DFT results

β-Si3N4(0001) functionalized with NH2 at 6.0/nm² and NH at 6.0/nm², band of the scissor of NH2 bonded to Hf (mixed with the scissor of NH2 bonded to Hf and Si; scissor of NH2 bonded to Si; 2 modes per cell) at the reacting site before the step N-HfCl(NH2)2* + NH3 → N-Hf(NH2)3* + HCl (earlier: HfCl4 binds at N-H and loses Cl as HCl, then NH3 replaces the grafted group's Cl with NH2, releasing HCl (twice)), 1.5 nm² per periodic cell by rev-vdW-DF2 (remark: not checked against measurements) → infrared intensity I⊥ (per cell, field perpendicular to the surface plane) 34 km/mol
bare amorphous InGaZnO4, band of the antisymmetric C-H stretch of CH3 bonded to two Zn (the lower in wavenumber of 2 such; one mode per cell) at the reacting site after the step AlMe2* → AlMe* + Me* (earlier: AlMe3 monomer dissociates at its bond to Me), 1.2 nm² cell by DFT (PBEsol) (remark: not checked against measurements; one small patch, and a learned potential made the glass; the product may have lower forms) → infrared intensity I⊥ (per cell, field perpendicular to the surface plane) 0.2 km/mol
2×1-reconstructed (100) face of silicon with each row consisting of identically oriented NH2–Si–Si–H dimers, band of the umbrella of CH3 bonded to Si (3 modes per cell) at the reacting site after the step N-H* + SiMe3(NMe2) → N-SiMe3* + HNMe2, 1.2 nm² per periodic cell by DFT (PBEsol) (remark: not checked against measurements; the product may have lower forms) → infrared intensity I⊥ (per cell, field perpendicular to the surface plane) 1.6 km/mol
hydroxylated α-Al2O3(1-102) slab bearing 4.1 terminal and 4.1 bridged OH per square nanometer of surface, band of the O-H stretch of OH bonded to Al (4 modes per cell) at the reacting site before the step O-H* + HfCl4 → O-HfCl3* + HCl, 1.2 nm² per periodic cell by r2SCAN+rVV10 (remark: not checked against measurements) → infrared intensity I⊥ (per cell, field perpendicular to the surface plane) 65 km/mol